First-principles data

derived from HSE06, and from the study of self-trapping (r2SCAN+rVV10, with the carrier's self-interaction removed), with any spin-orbit correction predicts that magnesium tantalum nitride (Mg2TaN3) (space group Cmc21) has a calculated energy gap, corrected for any spin-orbit coupling, minus the depth of the self-trapped hole (STH) state measured from the VBM of 3.55 eV.